## MgTaV₂O₆ (magnesium tantalum vanadium oxide) (space group P1, triclinic), double counting: following, bands: r2scan, kelvin: 600, wavelength: 633
r2SCAN+DMFT at 600 K with no U on the anions, paramagnetic, at long wavelengths results
static electronic refractive index (DFT+DMFT): 2.26

## Cu₃CrS₃ (copper chromium sulfide) (space group R3̄, rhombohedral), double counting: following, bands: r2scan, kelvin: 600, wavelength: 633
r2SCAN+DMFT at 600 K with no U on the anions, paramagnetic, at long wavelengths results
static electronic refractive index (DFT+DMFT): 3.84

## Pb2MnTiO6 (space group I4mm), double counting: following, bands: pbesol, kelvin: 600, wavelength: 633
PBEsol+DMFT at 600 K with no U on the anions, paramagnetic, at long wavelengths results
static electronic refractive index (DFT+DMFT): 3.01

## vanadium monoxide (space group Pmmn, orthorhombic), double counting: following, bands: r2scan, kelvin: 600, wavelength: 633
r2SCAN+DMFT at 600 K with no U on the anions, paramagnetic, at long wavelengths results
static electronic refractive index (DFT+DMFT): 2.31

## Tl₂NiTiO₆ (thallium nickel titanium oxide) (space group P2₁/c, monoclinic), double counting: following, bands: r2scan, kelvin: 600, wavelength: 633
r2SCAN+DMFT at 600 K with no U on the anions, paramagnetic, at long wavelengths results
static electronic refractive index (DFT+DMFT): 2.93

## wolframite-type FeVO4 (space group P2/c), double counting: following, bands: pbesol, kelvin: 600, wavelength: 633
PBEsol+DMFT at 600 K with no U on the anions, paramagnetic, at long wavelengths results
static electronic refractive index (DFT+DMFT): 2.88

## bismuth nickel manganese oxide (space group P2₁/c, monoclinic), double counting: following, bands: r2scan, kelvin: 600, wavelength: 633
r2SCAN+DMFT at 600 K with no U on the anions, paramagnetic, at long wavelengths results
static electronic refractive index (DFT+DMFT): 2.78

## AlVWO₆ (aluminum vanadium tungsten oxide) (space group P4₂nm, tetragonal), double counting: following, bands: r2scan, kelvin: 600, wavelength: 633
r2SCAN+DMFT at 600 K with no U on the anions, paramagnetic, at long wavelengths results
static electronic refractive index (DFT+DMFT): 2.44

## VWO₄ (vanadium tungsten oxide) (space group P2/c, monoclinic), double counting: following, bands: r2scan, kelvin: 600, wavelength: 633
r2SCAN+DMFT at 600 K with no U on the anions, paramagnetic, at long wavelengths results
static electronic refractive index (DFT+DMFT): 2.43

## Co₂AlRh₃S₈ (cobalt aluminum rhodium sulfide) (space group R3̄m, rhombohedral), double counting: following, bands: r2scan, kelvin: 600, wavelength: 633
r2SCAN+DMFT at 600 K with no U on the anions, paramagnetic, at long wavelengths results
static electronic refractive index (DFT+DMFT): 3.66

## tetragonal PbVO₃, double counting: following, bands: r2scan, kelvin: 600, wavelength: 633
r2SCAN+DMFT at 600 K with no U on the anions, paramagnetic, at long wavelengths results
static electronic refractive index (DFT+DMFT): 2.59